Simulation summary

## Am4OBr6 (P63mc)
r2SCAN+rVV10 results
effective mass of electrons: 0.28 m_0

## Pd5Hf (#12)
r2SCAN results
Hf-5d N(E_F) per eV per Hf atom: 0.33
Pd-4d N(E_F) per eV per Pd atom: 0.23

## Bi5LaO9 (#8)
r2SCAN+rVV10 results
volumetric mass density: 8.96 g/cm3

## Sn2Ga3RhLa3 (#189)
r2SCAN results
ε″ (interband, 0.5 eV): 20
ε″ (interband, 0.75 eV): 24
ε″ (interband, 1 eV): 26
ε″ (interband, 1.25 eV): 25
ε″ (interband, 1.5 eV): 27
ε″ (interband, 2 eV): 23

## PtPdIr (#12)
r2SCAN results
minimum iridium–platinum bond distance d_min: 2.70 Å
minimum iridium–palladium bond distance d_min: 2.71 Å

## NpMoO4 (Cmmm)
r2SCAN+U results
energy above the convex hull: 171 meV atom⁻¹
volumetric mass density: 8.24 g/cm3

## Mo3BaSe3 (#176)
r2SCAN results
absolute value of the nuclear quadrupole coupling constant of molybdenum: 3.62 MHz
highest-frequency Mo NQR line: 0.973 MHz
main component V_zz of the EFG tensor at Se: -8.38 ×10²¹ V/m²
EFG asymmetry (Se): 0.52

## Au6LaBa2 (#191)
r2SCAN results
bare Drude plasma energy: 4.09 eV
smallest eigenvalue of the unscreened plasma frequency tensor: 2.80 eV
position of the lowest plasmon resonance: 9.68 eV
plasmonic FOM (−Re ε/Im ε) at 633 nm: 0.28
opaque-surface solar absorptance α_sol: 48 %
luminous transmittance of a 10 nm thick film: 42 %

## ZnPt9Hf2 (#123)
r2SCAN results
mean Bader charge on hafnium atoms: 2.00 e
mean Bader charge on platinum atoms: -0.53 e
mean Bader charge on zinc atoms: 0.76 e

## La2RuZn3 (R-3m)
r2SCAN results
hyperbolic bandwidth: 0.00 eV
interband ε_2 averaged over 800–2500 nm: 41

## InZn5 (#12)
r2SCAN results
hyperbolic bandwidth: 0.00 eV
interband ε_2 averaged over 800–2500 nm: 47

## Ga2Hf2Y (#127)
r2SCAN results
ρ × λ (worst axis): 19.0 ×10⁻¹⁶ Ω m²

## ZnAg3Sr (#194)
r2SCAN results
ρ × λ (worst axis): 17.7 ×10⁻¹⁶ Ω m²

## V2NiGa (Immm)
r2SCAN results
maximum sphere-projected spin moment: 1.15 μB

## PrCo2B2C (I4/mmm)
r2SCAN results
mean Bader charge on praseodymium atoms: 1.70 e
mean Bader charge on cobalt atoms: 0.01 e
mean Bader charge on boron atoms: 0.32 e
mean Bader charge on carbon atoms: -2.35 e

## Zn12Ag3Hf (#123)
r2SCAN results
bare Drude plasma energy: 5.77 eV
smallest eigenvalue of the unscreened plasma frequency tensor: 3.59 eV
position of the lowest plasmon resonance: 12.31 eV
plasmonic FOM (−Re ε/Im ε) at 633 nm: 0.60
opaque-surface solar absorptance α_sol: 26 %
luminous transmittance of a 10 nm thick film: 15 %

## Mg2YSb2 (#164)
r2SCAN+rVV10 results
spectral position of the reflectivity minimum: 720 nm
dip reflectivity R_dip: 24 %

## YEr3Na4Se8 (#166)
r2SCAN+rVV10 results
effective mass of electrons: 0.53 m_0

## Fe3NiRh12 (P4/mmm)
r2SCAN + spin-orbit coupling results
μ_orb of Ni (spins ∥ c): 0.061 μB
μ_orb of Ni (spins ∥ a): 0.068 μB

## IrMg4Ge (#15)
r2SCAN results
lightness in the CIE L*a*b* color space: 79
CIELAB a* (+ red, − green): -2
b* value: 4
C*_ab: 4

## C16H16N4O4 (P-1)
r2SCAN+rVV10 results
elastic constant C24: 4.6 GPa
elastic constant C25: 16.6 GPa
elastic constant C26: 23.7 GPa
elastic constant C34: -3.7 GPa
elastic constant C35: 17.1 GPa
elastic constant C36: 17.5 GPa

## FePb4Sb3O13 (#160)
HSE06 results
calculated bandgap energy: 2.3 eV

## C12H10Cl2CsN2O4 (P-1)
r2SCAN+rVV10 results
calculated bandgap energy: 0.5 eV

## Hg2RbFr2F7 (#139)
r2SCAN results
occupation n_4p per Rb atom: 6.0
centroid of the occupied Rb 4p PDOS (E_VBM = 0): -8.71 eV
occupation n_5d per Hg atom: 9.9
centroid of the occupied Hg 5d PDOS (E_VBM = 0): -4.32 eV
occupation n_2p per F atom: 5.8
centroid of the occupied F 2p PDOS (E_VBM = 0): -2.52 eV